r2SCAN+rVV10 and r2SCAN run on Hg2SnSe4 (I-4) finished: maximum longitudinal piezoelectric stress coefficient = 0.47 C/m2, effective d33 along the optimum direction = 10.7 pC/N, largest shear piezoelectric strain coefficient = 19.6 pC/N, hydrostatic piezoelectric strain coefficient (magnitude) = 0.0 pC/N, effective g33 along the optimum direction = 67.2 mV m/N, highest electromechanical coupling constant K² (thickness mode) = 2.1 %